Computed values

hydroxylated monoclinic HfO2(-111), with 2.3 terminal OH and 2.3 bridging OH per nm², reaction O-H* + ZnMe2 → O-ZnMe* + CH4 (first ligand exchange), 1.31 nm² cell / rev-vdW-DF2//r2SCAN+rVV10 (remark: not checked against measurements; the reference surface relaxed to a lower form) / reaction energy after byproduct desorption, relative to the separated reactants -1.23 eV / reaction energy ΔEr before product desorption, referenced to the separated reactants -1.37 eV / desorption energy E_des of the gaseous product 0.13 eV
Sc in place of one Si atom 2.6 Å below the Si-terminated MnP-type RhSi(011) surface, axes b < a < c / r2SCAN+rVV10 on rescaled rev-vdW-DF2 geometries (remark: the same calculation in rev-vdW-DF2 missed its lab check on pure metals) / Sc_Si defect formation energy with chemical potentials from solid Sc and solid Si 0.16 eV / E_seg (vs. equivalent site 4.2 Å deep, negative when this site is preferred) -0.93 eV
loss of H⁺ from [Pd(HSO4)(H2O)3]⁺ to give [Pd(SO4)(H2O)3] in water, ligand, in any protonation state: sulfate / ωB97M-V/SMD//B3LYP-D4 with no outer waters and a literature proton hydration energy (remark: this method missed its lab check; the method's mean absolute error on like measurements is 4.1 log units) / ionisation constant pKa at 25 °C -7.8 / standard reaction Gibbs energy at 25 °C -44.7 kJ mol⁻¹
W(110) with an adatom, reaction W* + 4 CO(g) → W(CO)4(g) at the added W atom (originally bonded to 4 W), 1.77 nm² cell / rev-vdW-DF2//r2SCAN+rVV10 (remark: not checked against measurements) / overall reaction energy, normalized per atom removed -1.82 eV
Si0.5Ge0.5(100)-(2×1), with one Cl on each dimer atom, In atom (in CH3In; bonded to C, and to Cl and Si of the surface) of reacted InMe3 (split into CH3ClIn (with Cl from the slab, on Si) and C2H6 (with no bond to the surface)), coverage 0.82 per nm² / PBEsol ΔSCF on r2SCAN+rVV10 geometries (remark: not checked against measurements; one random arrangement of the alloy; other products may be lower) / core-level shift (CLS) of In 3d5/2 relative to indium coordinated by 3 C in a free trimethylindium molecule -0.38 eV
amorphous In-Ga-Zn-O (In:Ga:Zn = 1:2:1), O atom (bonded to 1 In, 1 Ga and 1 Zn; 3.92 Å from the defect) at an O vacancy holding two H (charge 0; as two H on metals; the missing O was bonded to 2 In, 1 Ga and 1 Zn; nearest metals Zn at 2.1 Å, In at 2.2 Å, Ga at 2.3 Å, In at 2.4 Å and In at 3.3 Å) / LAK on r2SCAN geometries (remark: such values missed their lab check; a learned potential made the glass) / ¹⁷O QCC (C_Q) 3.34 MHz
AlN, pair made of an Al-site vacancy and a Ge atom occupying an Al lattice site (V_Al–Ge_Al), charge +1, spin 3/2, about Cs symmetry, nucleus: Al with 4 N at 1.87 to 1.90 Å, 4.61 Å from the atom with the most spin / HSE06 hybrid DFT (remark: the isotropic part lacks core polarization) / aluminum-27 A-tensor principal value closest to zero -8.78 MHz / intermediate-magnitude principal value of the ²⁷Al hyperfine tensor -9.72 MHz / largest-magnitude principal value of the ²⁷Al hyperfine tensor -9.74 MHz
the reaction Rh(acac)(cod)* → Rh(acac)* + cod* on Rh(211) precovered with 4.5 Si per nm², 1.78 nm² cell, acac: acetylacetonate, cod: 1,5-cyclooctadiene / harmonic transition-state theory on optB88-vdW//rev-vdW-DF2 (remark: the same calculation in rev-vdW-DF2 missed its lab check on clean surfaces' barriers; DFT didn't follow the whole path; may be too fast, as any rise to the separated fragments isn't counted) / log10(kf/s⁻¹) at 200 °C 3.4 / log10(kf/s⁻¹) at 300 °C 5.3 / log10(kf/s⁻¹) at 400 °C 6.6 / log10 of the reaction probability per incident gas molecule at 300 °C 0.0